First-principles data

r2SCAN run on Li2AgF3 (P-3m1) finished: highest Γ-point phonon frequency without LO–TO splitting = 588 1/cm, phonon frequency ω of the strongest Raman-active mode with 120 < ω < 400 cm⁻¹ = 331 1/cm, scattering efficiency S of the strongest band at Raman shifts from 120 to 400 cm⁻¹ = 139.2 10⁻⁹ per cm and steradian, combined scattering efficiency of all Raman peaks from 120 to 400 cm⁻¹ (longitudinal optical phonons omitted) = 139.4 10⁻⁹ per cm and steradian, fraction of the full spectrum's integrated Raman intensity due to the strongest line from 120 to 400 cm⁻¹ = 77 %
r2SCAN+rVV10 run on tetragonal YScIn₂Sn₄ (I4/mmm) finished: highest Γ-point phonon frequency without LO–TO splitting = 177 1/cm, frequency of the lowest-lying optical mode = 54 1/cm, Sc vibrational wavenumber (in phase with its own images) = 131 1/cm
r2SCAN run on cubic YB₆ (Pm3̄m) finished: highest Γ-point phonon frequency without LO–TO splitting = 1347 1/cm, frequency of the lowest-lying optical mode = 117 1/cm, RMS phonon frequency = 705 1/cm
r2SCAN run on DyZrB4 (P6/mmm) finished: highest Γ-point phonon frequency without LO–TO splitting = 736 1/cm, frequency of the lowest-lying optical mode = 167 1/cm, RMS phonon frequency = 462 1/cm
r2SCAN+rVV10 run on rhombohedral Ba₃(CN₂)Cl₄ (R3̄m) finished: highest Γ-point phonon frequency without LO–TO splitting = 2030 1/cm
r2SCAN+rVV10 run on tetragonal Ca₄Bi₂O (I4/mmm) finished: highest Γ-point phonon frequency without LO–TO splitting = 328 1/cm, strongest Raman mode frequency = 163 1/cm, scattering efficiency S of the strongest band at Raman shifts above 50 cm⁻¹ = 1251.7 10⁻⁹ per cm and steradian, total Raman dS/dΩ (non-LO modes with ω > 50 cm⁻¹) = 2568.5 10⁻⁹ per cm and steradian, Raman peak area ratio A_strongest/A_total for non-LO modes above 50 cm⁻¹ = 49 %
r2SCAN run on NaBaCoH6 (F-43m) finished: highest Γ-point phonon frequency without LO–TO splitting = 1801 1/cm, frequency ω of the phonon with the highest infrared intensity = 1599 1/cm, relative contribution of the strongest band to the total infrared intensity = 84 %, IR intensity of the strongest mode = 5194 km/mol per formula unit, total IR intensity per unit volume = 56.76 km/mol per Å³
r2SCAN run on monoclinic SrV₂O₆ (C2/m) finished: highest Γ-point phonon frequency without LO–TO splitting = 1002 1/cm